Simulation summary

r2SCAN meta-GGA predicts that CdAl7 in Fm-3m (remark: doubtful) has a density of states within about 0.2 eV of the Fermi energy of 0.322 states/eV per atom.

HSE06 hybrid DFT predicts that BaZn2Si in #63 has a density of states within about 0.2 eV of the Fermi energy of 0.199 states/eV per atom, a Hill-averaged shear modulus GH of 30.71 GPa, a modulus of elasticity (Hill average) of 75.58 GPa, a relative total energy (R3m phase taken as zero) of -42.59 meV/atom, a Poisson's ratio (Voigt–Reuss–Hill average) of 0.231 and a speed of sound (longitudinal, polycrystalline) of 4.072 km/s.

GGA-PBEsol predicts that MoRuCu in #107 has a density of states within about 0.2 eV of the Fermi energy of 0.917 states/eV per atom and a ⟨vF⟩ of 2.506 10⁵ m/s.

MS2 gives NiAs-type molybdenum mononitride (+5.4% shear, axes [11-20] and [1-100]) a density of states within about 0.2 eV of the Fermi energy of 0.478 states/eV per atom and a ⟨vF⟩ of 6.778 10⁵ m/s.

rev-vdW-DF2 gives FeNiSe in P-3m1 a density of states within about 0.2 eV of the Fermi energy of 0.724 states/eV per atom, a near-EF spin polarization of -9.52 % and a highest spin moment of any atom of 2.427 μB.

vdW-DF-C09 predicts that In2Al2NAs3 in #156 (lattice fixed to that of In2Ga2NAs3) has a density of states within about 0.2 eV of the Fermi energy of 0.098 states/eV per atom.

GGA-PBEsol predicts that MgIn2GeN4 in #25 (lattice fixed to that of MgIn2SnN4) has a density of states within about 0.2 eV of the Fermi energy of 0.086 states/eV per atom.

GGA-PBEsol gives TaGeSe2 in #194 a density of states within about 0.2 eV of the Fermi energy of 0.421 states/eV per atom, a Hill-averaged shear modulus GH of 31.71 GPa, a modulus of elasticity (Hill average) of 83.08 GPa, a C11 of 143.0 GPa, a C12 of 37.57 GPa and a C13 of 26.08 GPa.